Within optPBE-vdW, a monoclinic CuIn3(110) slab [P21/m, No. 11] (3.5 Å thick film) is found to have a WF of 4.14 eV.
Within HSE06, an orthorhombic BiF2Cl(001) slab [Cmcm, No. 63] (3.6 Å thick film) is found to have a γ_surf of 0.20 J/m^2.
a triclinic BaSr2CrF8(110) slab [P-1, No. 2] (10.6 Å thick film) was studied in MS1, where its magnetization M equals 0.33 Bohr magnetons per atom.
Within HSE06, the (100) surface of CrP2 [C2/m] (17.6 Å film) is found to have an electronic density of states near the Fermi level (within about 0.2 eV) of 0.174 states/eV per atom.
Within r²SCAN, arsenic on the sulfur site (AsS) (site 2 of 6) in trigonal Mo3SnS6Se2 [P3m1, No. 156] (sublattice concentration 1/18) (remark: doubtful: it includes the strain energy of another functional's geometry) is found to have a substitutional energy of 1.65 eV.
Within EV93, titanium on the indium site (TiIn) in rhombohedral TlCu2InCl6 [R-3, No. 148] (sublattice concentration 1/4) is found to have a M_tot per cell of 1.001 Bohr magnetons and a maximum atom-resolved spin moment of 0.962 Bohr magnetons.
The (110) surface plane of orthorhombic neptunium diantimonide (NpSb2) [Cmce, No. 64] (4.3 Å thick film) was studied in r²SCAN, where its electronic density of states near the Fermi level (within about 0.4 eV) equals 0.356 states/eV per atom, its spin polarisation of the electronic states near the Fermi level equals 77.05 % and its maximum atom-resolved spin moment equals 3.907 Bohr magnetons.
Within r²SCAN, tin on the bismuth site (SnBi) in monoclinic Ba5Bi2O2 [C2/m, No. 12] (sublattice concentration 1/8) is found to have a theoretical maximum bandgap in the neighbourhood of the Fermi energy of 0.592 eV and a theoretical E_gap (HOMO-LUMO) of 0.592 eV.
Within r²SCAN, SmPtSi [I41md] is found to have a volume per atom of 21.3 Å³ per atom.
Within BEEF-vdW, tetragonal NbCuAl2 [P4/mmm, No. 123] is found to have an electronic density of states near the Fermi level (within about 0.4 eV) of 0.287 states/eV per atom.
Within PBEsol, aluminum on the lead site (AlPb) in monoclinic Sr2CaPbSe4 [P2/m, No. 10] (sublattice concentration 1/4) (remark: doubtful) is found to have a substitutional energy of 1.06 eV.
orthorhombic W3Ta3Al2 [Pmm2, No. 25] was studied in PET-OMAD-S (machine-learned potential), where its enthalpy of formation equals -0.10 eV/atom.
Within HSE06, the (110) surface of Y5RuIr4 [P4/mmm] (4.8 Å film) (remark: doubtful: it includes the strain energy of another functional's geometry) is found to have a γ_surf of 1.40 J/m^2.
Within rev-vdW-DF2, monoclinic TaW3S7Se [Pm, No. 6] is found to have an electronic density of states near the Fermi level (within about 0.4 eV) of 0.274 states/eV per atom.
Nickel on the iron site (NiFe) in hexagonal FeCoAs [P-62m, No. 189] (sublattice concentration 1/9) was studied in PBEsol, where its substitutional energy equals -0.05 eV.
Within PBEsol+SOC, the (100) surface plane of tetragonal uranium diarsenide (UAs2) [P4/nmm, No. 129] (7.8 Å thick film) is found to have a magnetization M of 0.26 Bohr magnetons per atom.